Simulation summary

Ti$_{2}$Cr$_{2}$C$_{3}$N(11$\bar{2}$0) slab (R$\bar{3}$m, rhombohedral), 7.3 Å slab / SevenNet-l3i5 (machine-learned potential) / surface energy: 2.35 J/m2
Fr$_{2}$RbNbTe$_{4}$(100) slab (I$\bar{4}$2m, tetragonal), 18.4 Å slab / r2SCAN+SOC (remark: doubtful: it includes the strain energy of another functional's geometry) / surface energy: 0.11 J/m2
Ru$_{2}$Al$_{3}$(110) slab (I4/mmm, tetragonal), 4.3 Å slab / PET-MAD-S 1.6 (machine-learned potential) / surface energy: 2.22 J/m2
CeIrSb(010) slab (Pnma, orthorhombic), 9.1 Å slab / PET-OMat-S (machine-learned potential) / surface energy: 0.88 J/m2
Ag4Cu (P4/nmm), (001) surface, 19.1 Å film / DFT-HSE06 (remark: doubtful: it includes the strain energy of another functional's geometry) / surface energy: 0.87 J/m2
wurtzite cadmium selenide(10$\bar{1}$0) slab (P6$_{3}$mc, hexagonal), 3.7 Å slab / r2SCAN+D4 (remark: doubtful: it includes the strain energy of another functional's geometry) / surface energy: 0.36 J/m2
ordered Mg$_{0.4}$Zn$_{0.6}$S(100) slab (I$\bar{4}$m2, tetragonal), 3.9 Å slab / DFT (LDA) (remark: doubtful: it includes the strain energy of another functional's geometry) / surface energy: 0.65 J/m2
GaAl2AsSb2 (I-4m2), (100) surface, 6.4 Å film / DFT-PBEsol / surface energy: 0.68 J/m2
TiW$_{3}$(010) slab (Immm, orthorhombic), 8.9 Å slab / MS-B86bl (remark: doubtful: it includes the strain energy of another functional's geometry) / surface energy: 3.06 J/m2
AgAl$_{3}$(100) slab (P4/nmm, tetragonal), 10.1 Å slab / r2SCAN+D4 / surface energy: 1.17 J/m2
rubidium hydrosulfide (RbHS) (Cmcm, orthorhombic), (100) surface plane, 9.8 Å slab / MS1 (remark: doubtful: it includes the strain energy of another functional's geometry) / surface energy: 0.15 J/m2
InAlAsSb(100) slab (Pmmn, orthorhombic), 12.5 Å slab / DFT-r2SCAN (remark: doubtful: it includes the strain energy of another functional's geometry) / surface energy: 0.29 J/m2